Computed values

At the PBEsol level, the 180° DW on (010) in o-Hf0.5Zr0.5O2 (Pca21) (with the tetragonal pattern kept and the polar layers shifted by half a cell, cations ordered in planes that alternate along c, at +2% biaxial strain across the polar axis) (remark: not checked against measurements) shows a wall energy of 259 mJ/m², a barrier for the whole wall to move one step (with oxygen staying in its cation tetrahedron) of 15.4 mJ/m² and a change in polarization across the wall (with oxygen staying in its cation tetrahedron) of 93.8 μC/cm².

At the PBEsol level, the 180° domain wall on (10-10) in wurtzite SiC (the zigzag inversion boundary IDB*, at -2% biaxial strain across the polar axis) (remark: not checked against measurements) shows a wall energy of 527 mJ/m², a barrier for the whole wall to move one step of 1038.8 mJ/m² and a change in polarization across the wall of 400.1 μC/cm².

At the r²SCAN+rVV10 level, the 180° domain wall on (010) in polar orthorhombic (Pca21) ZrO2 (with the tetragonal pattern reversed and the polar layers shifted by half a cell) (remark: not checked against measurements) shows a wall energy of 239.1 mJ/m², a barrier for the whole wall to move one step (with oxygen staying in its cation tetrahedron) of 437.0 mJ/m², a field that removes the barrier for the whole wall to move at 0 K (with oxygen staying in its cation tetrahedron) of 21 MV/cm, a change in polarization across the wall (with oxygen staying in its cation tetrahedron) of 107.4 μC/cm² and an expansion across the wall of 4 pm.

According to LDA on r²SCAN+rVV10 geometries, the 180° domain wall on (11-20) in wurtzite AlN (the armchair inversion boundary, at +3% biaxial strain across the polar axis) (remark: not checked against measurements) has a wall energy of 259.8 mJ/m² and a barrier for the whole wall to move one step of 206.2 mJ/m².

At the PBEsol level, the 180° DW on (010) in o-HfO2 (Pca21) (with the tetragonal pattern reversed and the polar layers in register, which is locally Pbca, strained across the polar axis by -1.5% along a and 0% along b) (remark: not checked against measurements) shows a wall energy of -42.1 mJ/m², a barrier for the whole wall to move one step (with oxygen crossing the cation plane) of 238.1 mJ/m² and a change in polarization across the wall (with oxygen crossing the cation plane) of 134.9 μC/cm².

At the r²SCAN+rVV10 level, the 180° DW on (010) in o-Hf0.875Zr0.125O2 (Pca21) (with the tetragonal pattern kept and the polar layers in register, one random arrangement of 216 sites) (remark: not checked against measurements) shows a wall energy of 408 mJ/m² and a mean barrier for the wall to move one step, held flat (with oxygen staying in its cation tetrahedron) of 70 mJ/m².

According to HSE06 on r²SCAN+rVV10 geometries, a 180° ferroelectric domain wall lying in the (10-10) plane of wurtzite AgI (the zigzag inversion boundary IDB*, at -3% biaxial strain across the polar axis) (remark: not checked against measurements; the cell's two walls may interact; sensitive to the k-mesh; a lower form on the path isn't counted) has a wall energy of 127.6 mJ/m².

According to r²SCAN+rVV10, a 180° ferroelectric domain wall lying in the (21-30) plane of wurtzite Al0.833Sc0.167N (an IDB* with a kink every 2½ cells, whose step moves those kinks, one random arrangement of 216 sites) (remark: not checked against measurements) has a wall energy of 241 mJ/m².

At the HSE06 on r²SCAN+rVV10 geometries level, a 180° ferroelectric domain wall lying in the (10-10) plane of wurtzite Al0.917Gd0.083N (the zigzag inversion boundary IDB*, one random arrangement of 216 sites) (remark: not checked against measurements) shows a wall energy of 178 mJ/m² and a mean barrier for the wall to move one step, held flat of 536 mJ/m².

At the PBEsol level, a 180° ferroelectric domain wall lying in the (10-10) plane of wurtzite ZnO (the zigzag inversion boundary IDB*, at +4% biaxial strain across the polar axis) (remark: not checked against measurements) shows a wall energy of 118.8 mJ/m², a barrier for the whole wall to move one step of 120.0 mJ/m² and a change in polarization across the wall of 137.0 μC/cm².

At the LDA on r²SCAN+rVV10 geometries level, a 180° ferroelectric domain wall lying in the (10-10) plane of wurtzite GaP (the zigzag inversion boundary IDB*, at +3% biaxial strain across the polar axis) (remark: not checked against measurements) shows a wall energy of 201.1 mJ/m² and a barrier for the whole wall to move one step of 451.0 mJ/m².

At the r²SCAN on r²SCAN+rVV10 geometries level, the 180° domain wall on (10-10) in wurtzite Al0.667Mg0.167Si0.167N (the zigzag inversion boundary IDB*, one random arrangement of 216 sites) (remark: not checked against measurements) shows a wall energy of 213 mJ/m² and a mean barrier for the wall to move one step, held flat of 602 mJ/m².

According to PBEsol, a 180° ferroelectric domain wall lying in the (21-30) plane of wurtzite MgS (an IDB* with a kink every 2½ cells, whose step moves those kinks, at -3% biaxial strain across the polar axis) (remark: not checked against measurements) has a wall energy of 117.6 mJ/m², a barrier for the whole wall to move one step of 88.5 mJ/m² and a change in polarization across the wall of 122.0 μC/cm².

At the PBEsol on r²SCAN+rVV10 geometries level, the 180° domain wall on (10-10) in wurtzite Al0.833Ga0.167N (the zigzag inversion boundary IDB*, one random arrangement of 216 sites) (remark: not checked against measurements) shows a wall energy of 266 mJ/m² and a mean barrier for the wall to move one step, held flat of 517 mJ/m².